Calculated properties

Formula  Case  Theory  Remark  Result
Pca2₁ Hf0.5Zr0.5O2 with 3.12% Ge on the cation sites  fully relaxed, single Zr16Hf15GeO64 SQS  r2SCAN+rVV10  -  effective coordination number around Ge 5.7; d_mean(Ge), bond length 1.932 Å; effective coordination number around Hf 6.7; d_mean(Hf), bond length 2.129 Å; effective coordination number around Zr 6.7; d_mean(Zr), bond length 2.141 Å
tetragonal Hf0.5Zr0.5O2 (P42/nmc) with cation sites 3.12% occupied by Ge and O sites 1.56% vacant, uncompensated  fully relaxed, single Zr16Hf15GeO63 SQS  r2SCAN+rVV10  the tetragonal cell is distorted, and is tetragonal only on average  effective coordination number around Ge 3.0; d_mean(Ge), bond length 1.927 Å; effective coordination number around Hf 6.5; d_mean(Hf), bond length 2.126 Å; effective coordination number around Zr 6.6; d_mean(Zr), bond length 2.149 Å
tetragonal P42/nmc Hf0.5Zr0.5O2 with Ge and Ti substituting 6.25% and 6.25% of the cations, respectively  fully relaxed, single Hf14Zr14Ge2Ti2O64 SQS  r2SCAN+rVV10  -  effective coordination number around Ge 4.0; d_mean(Ge), bond length 1.787 Å; effective coordination number around Hf 6.4; d_mean(Hf), bond length 2.125 Å; effective coordination number around Zr 6.4; d_mean(Zr), bond length 2.134 Å
P21/c monoclinic phase of Hf0.5Zr0.5O2 with Ge dopants occupying 6.25% of cation sites  in-plane lattice fixed to the polar phase's (111) plane at +1% biaxial strain, most stable orientation of this phase, one Hf15Zr15Ge2O64 special quasirandom structure  r2SCAN+rVV10  the monoclinic phase is strongly distorted  effective coordination number around Ge 5.1; d_mean(Ge), bond length 1.900 Å; effective coordination number around Hf 6.1; d_mean(Hf), bond length 2.115 Å; effective coordination number around Zr 6.0; d_mean(Zr), bond length 2.119 Å
polar orthorhombic (Pca21) ZrO2 with Ge on 6.25% of the cation sites  clamped to the polar phase's (111) plane at -1% biaxial strain, in its own lowest orientation, one quasi-random Zr30Ge2O64 cell  r2SCAN+rVV10  -  effective coordination number around Ge 5.4; d_mean(Ge), bond length 1.906 Å; effective coordination number around Zr 6.5; d_mean(Zr), bond length 2.129 Å; effective coordination number around O 3.2; d_mean(O), bond length 2.109 Å
germanium-doped tetragonal-phase ZrO2 (P42/nmc), doping level 6.25% of cation sites  fully relaxed, single Zr30Ge2O64 SQS  r2SCAN+rVV10  -  effective coordination number around Ge 4.0; d_mean(Ge), bond length 1.798 Å; effective coordination number around Zr 6.5; d_mean(Zr), bond length 2.145 Å; effective coordination number around O 3.0; d_mean(O), bond length 2.104 Å
polar orthorhombic (Pca21) ZrO2 with Ge on 3.12% of the cation sites and uncompensated vacancies on 1.56% of the O sites  stress-free, one quasi-random Zr31GeO63 cell  r2SCAN+rVV10  -  effective coordination number around Ge 3.4; d_mean(Ge), bond length 2.013 Å; effective coordination number around Zr 6.7; d_mean(Zr), bond length 2.143 Å; effective coordination number around O 3.4; d_mean(O), bond length 2.139 Å
tetragonal ZrO2 (P42/nmc) with cation sites 3.12% occupied by Ge and O sites 3.12% vacant, uncompensated  fully relaxed, single Zr31GeO62 SQS  r2SCAN+rVV10  -  effective coordination number around Ge 2.2; d_mean(Ge), bond length 2.055 Å; effective coordination number around Zr 6.5; d_mean(Zr), bond length 2.147 Å; effective coordination number around O 3.3; d_mean(O), bond length 2.148 Å
periodic stack of TiO2 and GeO2 (110) layers sharing one rutile lattice  1 and 3 cation planes in turn, stress-free, space group Pmmm  r2SCAN+rVV10  not checked against measurements  effective number of nearest neighbors around Ge 6; greatest distance of any Ge atom from its ideal site 0.05 Å; greatest distance of any O atom from its ideal site 0.06 Å
periodic stack of TiO2 and GeO2 (100) layers sharing one rutile lattice  periodic 1/3 stack of cation planes, vanishing stress tensor, sp. gr. P2/m  r2SCAN+rVV10  not checked against measurements  effective number of nearest neighbors around Ge 6; greatest distance of any Ge atom from its ideal site 0.05 Å; greatest distance of any O atom from its ideal site 0.06 Å
germanium-doped tetragonal-phase HfO2 (P42/nmc), doping level 25% of cation sites  fully relaxed, single Hf24Ge8O64 SQS  r2SCAN+rVV10  the tetragonal cell is distorted, and is tetragonal only on average  effective coordination number around Ge 4.8; d_mean(Ge), bond length 1.853 Å; effective coordination number around Hf 6.2; d_mean(Hf), bond length 2.105 Å; effective coordination number around O 2.7; d_mean(O), bond length 2.014 Å
monoclinic (P21/c) ZrO2 with Ge on 18.8% of the cation sites  stress-free, one quasi-random Zr26Ge6O64 cell  r2SCAN+rVV10  the monoclinic phase is strongly distorted  effective coordination number around Ge 5.0; d_mean(Ge), bond length 1.879 Å; effective coordination number around Zr 6.2; d_mean(Zr), bond length 2.115 Å; effective coordination number around O 2.8; d_mean(O), bond length 2.054 Å
polar orthorhombic (Pca21) ZrO2 with Ge on 12.5% of the cation sites, with the dopants filling adjacent cation planes in turn, normal to the polar phase's a axis  stress-free, Zr28Ge4O64 cell  r2SCAN+rVV10  -  effective coordination number around Ge 5.1; d_mean(Ge), bond length 1.878 Å; effective coordination number around Zr 6.6; d_mean(Zr), bond length 2.140 Å; effective coordination number around O 3.1; d_mean(O), bond length 2.092 Å
(La,Ge):Hf0.5Zr0.5O2, tetragonal P42/nmc, 12.5% La plus 6.25% Ge cation-site substitution with compensating vacancies on 3.12% of O sites  fully relaxed, single Hf13Zr13La4Ge2O62 SQS  r2SCAN+rVV10  the tetragonal cell is distorted, and is tetragonal only on average; the atoms moved further after the cell was relaxed, which leaves some stress  effective coordination number around Ge 4.3; d_mean(Ge), bond length 1.815 Å; effective coordination number around O 3.0; d_mean(O), bond length 2.109 Å
antipolar orthorhombic Pbca HfO2 with a germanium cation fraction of 18.8%  fully relaxed, single Hf26Ge6O64 SQS  r2SCAN+rVV10  -  effective coordination number around Ge 5.1; d_mean(Ge), bond length 1.898 Å; effective coordination number around Hf 6.7; d_mean(Hf), bond length 2.123 Å; effective coordination number around O 3.1; d_mean(O), bond length 2.069 Å
monoclinic (P21/c) Hf0.5Zr0.5O2 with Ge on 18.8% of the cation sites  stress-free, one quasi-random Hf13Zr13Ge6O64 cell  r2SCAN+rVV10  the monoclinic phase is strongly distorted  effective coordination number around Ge 4.9; d_mean(Ge), bond length 1.867 Å; effective coordination number around Hf 6.3; d_mean(Hf), bond length 2.107 Å; effective coordination number around Zr 6.2; d_mean(Zr), bond length 2.118 Å
periodic stack of TiO2 and GeO2 (001) layers sharing one rutile lattice  3 and 1 cation planes in turn, stress-free, space group Amm2  r2SCAN+rVV10  not checked against measurements  effective number of nearest neighbors around Ge 6; greatest distance of any Ge atom from its ideal site 0.01 Å; greatest distance of any O atom from its ideal site 0.05 Å
Pca2_1 Hf0.5Zr0.5O2:(Al,Ge) with 6.25% Al and 3.12% Ge on the cation sublattice and 1.56% charge-compensating V_O on the O sublattice  fully relaxed, single Zr15Hf14Al2GeO63 SQS  r2SCAN+rVV10  -  effective coordination number around Ge 5.7; d_mean(Ge), bond length 1.899 Å; effective coordination number around O 3.2; d_mean(O), bond length 2.100 Å
rutile cell of 8 TiO2 formula units in which germanium replaces 1 of the titanium atoms  Cm phase under (110) epitaxial strain to match MoO2  r2SCAN+rVV10  not checked against measurements; for one orientation of the dopants  effective number of nearest neighbors around Ge 5.1; greatest distance of any Ge atom from its ideal site 0.23 Å; greatest distance of any O atom from its ideal site 0.06 Å
a (110) superlattice of rutile TiO2 and GeO2  2 and 1 cation planes in turn, stress-free, space group Cmmm  r2SCAN+rVV10  not checked against measurements  effective number of nearest neighbors around Ge 6; greatest distance of any Ge atom from its ideal site 0.00 Å; greatest distance of any O atom from its ideal site 0.06 Å
rutile cell of 8 TiO2 formula units in which germanium replaces 4 of the titanium atoms  single stress-free SQS cell, Cm  r2SCAN+rVV10  not checked against measurements  effective number of nearest neighbors around Ge 6; greatest distance of any Ge atom from its ideal site 0.04 Å; greatest distance of any O atom from its ideal site 0.07 Å
anatase TiO2 with 1 Ti replaced by Ge in a supercell of 16 formula units  fully relaxed, space group P-4m2  r2SCAN+rVV10  not checked against measurements  effective number of nearest neighbors around Ge 6; greatest distance of any Ge atom from its ideal site 0.00 Å; greatest distance of any O atom from its ideal site 0.09 Å
periodic stack of TiO2 and GeO2 (100) layers sharing one rutile lattice  2 and 2 cation planes in turn, stress-free, space group Pmn21  r2SCAN+rVV10  not checked against measurements  effective number of nearest neighbors around Ge 6; greatest distance of any Ge atom from its ideal site 0.05 Å; greatest distance of any O atom from its ideal site 0.07 Å
rutile cell of 8 TiO2 formula units in which germanium replaces 2 of the titanium atoms  single stress-free SQS cell, Cm  r2SCAN+rVV10  not checked against measurements  effective number of nearest neighbors around Ge 6; greatest distance of any Ge atom from its ideal site 0.02 Å; greatest distance of any O atom from its ideal site 0.07 Å